Computed values

At the PBEsol on HSE06 geometries level, the (Al_Hf–La_Hf) defect complex in baddeleyite-type HfO2 (charge -1, spin 1/2, about C1 symmetry, nucleus: Hf with 7 O at 2.02 to 2.30 Å, 3.59 Å from the atom with the most spin) (remark: this charge is never the stable one; the isotropic part lacks core polarization) shows an isotropic hyperfine coupling constant of ¹⁷⁷Hf of -7.84 MHz and a ¹⁷⁷Hf dipolar HFC A_dip (A∥ = A_iso + 2A_dip) of 0.65 MHz.
At the DD-PBE0 on HSE06 geometries level, the (Sc_Hf–Ta_Hf) defect complex in ordered Hf0.5Zr0.5O2 (space group Pc) (polar orthorhombic phase, Hf and Zr in alternate (001) planes, charge +1, spin 1/2, about C1 symmetry, nucleus: Hf with 7 O at 2.04 to 2.25 Å, 2.25 Å from the atom with the most spin) (remark: the isotropic part lacks core polarization) shows an isotropic hyperfine coupling constant of ¹⁷⁷Hf of -14.8 MHz and a ¹⁷⁷Hf dipolar HFC A_dip (A∥ = A_iso + 2A_dip) of -0.58 MHz.